w-AlN, pair made of a nitrogen-site vacancy and a substitutional scandium impurity at the aluminum site, charge +2, spin 1/2, about Cs symmetry, nucleus: Al with 3 N at 1.82 to 1.84 Å, 3.25 Å from the atom with the most spin, mean of 2 alike by HSE (remark: the isotropic part lacks core polarization) => aluminum-27 A-tensor principal value closest to zero 31.8 MHz, intermediate-magnitude principal value of the ²⁷Al hyperfine tensor 32.2 MHz, aluminum-27 A-tensor principal value with the largest magnitude 70.0 MHz
alpha-Al$_2$O$_3$, interstitial molybdenum, charge +2, spin 1, about S6 symmetry, nucleus: Al with 6 O at 1.79 to 2.13 Å, 2.3 Å from the atom with the most spin, mean of 2 alike by HSE (remark: the isotropic part lacks core polarization) => aluminum-27 A-tensor principal value closest to zero -18.7 MHz, intermediate-magnitude principal value of the ²⁷Al hyperfine tensor -20.3 MHz, aluminum-27 A-tensor principal value with the largest magnitude -20.3 MHz